DFT results

a free-standing (001) film of 8 cation layers cut from polar orthorhombic (Pca21) Hf0.5Zr0.5O2, polar axis c, Hf and Zr in alternate planes, with 2 × (O replaced by 2 F) on each face per 26 Å² cell, faces named by its polarization as cut; r2SCAN+rVV10 (remark: not checked against measurements; the film left that phase as it relaxed, and what it became depends on the search); mean cation Bader charge Q$_{B}$ in cation layer 1 from the positively polarised surface 2.77 e; mean cation Bader charge Q$_{B}$ in cation layer 2 from the positively polarised surface 2.66 e; mean cation Bader charge Q$_{B}$ in cation layer 3 from the positively polarised surface 2.66 e; mean cation Bader charge Q$_{B}$ in cation layer 4 from the positively polarised surface 2.66 e; mean cation Bader charge Q$_{B}$ in cation layer 5 from the positively polarised surface 2.66 e; mean cation Bader charge Q$_{B}$ in cation layer 6 from the positively polarised surface 2.66 e
a 2-atom W cluster on monolayer MoTe2, lowest form found, unreacted with the surface; HSE06+D3(BJ)//r2SCAN+rVV10 (remark: the same calculation in r2SCAN+rVV10 missed its lab check; rests on an intact structure that is metastable against reacting with the surface); E$_{bind}$ per atom, free-atom reference (positive = stable) 3.01 eV
4H-SiC (space group P6$_{3}$mc, no. 186), interstitial H, 4H polytype, charge state +1; HSE06 hybrid DFT (remark: rough, as an atom is too loosely held to be harmonic); minimum principal value of the onsite force-constant tensor Φ$_{ii}$ of the hydrogen atom 1.0 eV/Å²; intermediate principal value of the onsite force-constant tensor Φ$_{ii}$ of the hydrogen atom 4.0 eV/Å²; maximum principal value of the onsite force-constant tensor Φ$_{ii}$ of the hydrogen atom 25.6 eV/Å²
gas-phase reaction AlH2(EtCp) → AlH + EtCpH, EtCpH: 1-ethylcyclopentadiene; rev-vdW-DF2//PBE0-D3(BJ) (remark: not checked against measurements); 298 K enthalpy of reaction 192.5 kJ mol⁻¹
NMe2Pr adsorbed on α-cristobalite SiO2(101) with 4.9 single silanols per nm², coverage 0.61 per nm², intact; rev-vdW-DF2//r2SCAN+rVV10 (remark: the same calculation in r2SCAN+rVV10 missed its lab check); ΔE$_{ads}$ (negative means binding) -0.91 eV
gas-phase reaction Si3H8 → SiH3SiSiH3 + H2; CCSD(T)//PBE0-D3(BJ) (remark: not checked against measurements); 298 K enthalpy of reaction 226.9 kJ mol⁻¹
the reaction Mo(NH2)I* → Mo(NH)I* + H* on Mo/N-terminated β-Mo2N(001); harmonic transition-state theory on RPBE//rev-vdW-DF2 (remark: the program warned about an electronic state); log10(k$_{f}$/s⁻¹) at 200 °C 1.3; log10(k$_{f}$/s⁻¹) at 300 °C 3.4; log10(k$_{f}$/s⁻¹) at 400 °C 4.9; log10 k$_{b}$ (s⁻¹ per site, unit coverages) at 300 °C 1.8
amorphous InGaZnO4, O atom (bonded to 4 Zn; 3.76 Å from the defect) at interstitial H (charge +1; as a hydroxyl; nearest metals Zn at 2.4 Å, In at 2.7 Å, In at 2.9 Å, Zn at 2.9 Å and In at 2.9 Å); r2SCAN meta-GGA (remark: not checked against measurements; a learned potential made the glass; includes a lasting rearrangement of the glass; without the cell's charged background, about 0.2 eV higher per unit of positive charge; with the core hole its sign may differ); O 1s XPS binding energy shift (initial-state approximation) referenced to the mean of all O sites in the defect-free film -0.27 eV; initial-state O 1s core-level binding energy shift relative to the same atom in the defect-free structure -0.27 eV
aqueous-phase ligand substitution step [Zn(H$_{2}$O)$_{6}$]²⁺ + C$_{2}$H$_{3}$N$_{3}$ ⇄ [Zn(C$_{2}$H$_{3}$N$_{3}$)(H$_{2}$O)$_{5}$]²⁺ + H$_{2}$O, ligand, in any protonation state: 1,2,3-triazole; r2SCAN-D4/SMD//B3LYP-D4 with no outer waters (remark: the same calculation in ωB97M-V/SMD missed its lab check; the method's mean absolute error on like measurements is 8.8 log units); log10 of the stability constant at 25 °C 0.1
gas-phase reaction Sn(tBu)(NMe2)3 → Sn(NMe2)3 + tBu; a collision-limit estimate on ωB97M-V//PBE0-D3(BJ) (remark: not checked against measurements); log10(k∞,max/s⁻¹) at 200 °C -4.3; log10(k∞,max/s⁻¹) at 300 °C 0.0; log10(k∞,max/s⁻¹) at 400 °C 3.1
two-atom system of uncharged Br and Ta in free space, lowest-energy electronic state found; scalar-relativistic r2SCAN; energy difference ΔE between the second-lowest and lowest electronic configurations found at a separation of 0.35 Å 0.75 eV; energy difference ΔE between the second-lowest and lowest electronic configurations found at a separation of 0.4 Å 0.06 eV; energy difference ΔE between the second-lowest and lowest electronic configurations found at a separation of 0.45 Å 0.16 eV; energy difference ΔE between the second-lowest and lowest electronic configurations found at a separation of 0.5 Å 0.16 eV; energy difference ΔE between the second-lowest and lowest electronic configurations found at a separation of 1.1 Å 0.55 eV; energy difference ΔE between the second-lowest and lowest electronic configurations found at a separation of 1.2 Å 0.45 eV
wurtzite-structure AlN containing 16.7 at.% calcium and 16.7 at.% zirconium relative to total cations, (0001) monodomain film, in-plane biaxial strain 0%, a single quasi-random Al$_{32}$Ca$_{8}$Zr$_{8}$N$_{48}$ configuration; DFT-LDA (remark: the same calculation in r2SCAN+rVV10 missed its lab check); clamped-film piezoelectric coefficient d$_{33}$,f along the film normal 10.07 pm/V
wurtzite-structure AlN containing 8.33 at.% indium and 8.33 at.% lutetium relative to total cations, cell and ions relaxed to zero stress, single Al$_{40}$In$_{4}$Lu$_{4}$N$_{48}$ SQS cell; r2SCAN+rVV10; CN_eff(N) 3.8; average bond length l$_{av}$ of N 1.920 angstrom
gaseous InEtCl2, name: dichloro(ethyl)indium; ωB97M-V//ωB97X-D3(BJ) (remark: not checked against measurements); ionisation energy (vertical) 10.27 eV; adiabatic ionization energy 9.31 eV; EA_v 0.13 eV; adiabatic electron affinity 1.62 eV; first VDE of the corresponding monoanion 2.62 eV
MoOBr$_{4}$* → MoOBr$_{3}$* + Br* on the Mo/Si-terminated (110) surface of tetragonal MoSi$_{2}$; r2SCAN+rVV10//rev-vdW-DF2 (remark: the same calculation in rev-vdW-DF2 missed its lab check; the barrier may be too low, as DFT didn't follow the whole path); energy barrier for the surface reaction from the adsorbed initial state 0.40 eV; TS energy vs. gas-phase reactant -5.39 eV
wurtzite GaN (space group P6$_{3}$mc, no. 186), substitutional Au impurity at the Ga site, most favourable atomic arrangement for each defect charge; DD-r2SCAN (remark: not checked against measurements); acceptor ionization energy (0/1−) 1.84 eV; pressure coefficient of the (0/-1) transition level relative to the valence band maximum 5 meV/GPa; pressure coefficient of E$_{C}$ − ε(0/-1) 32 meV/GPa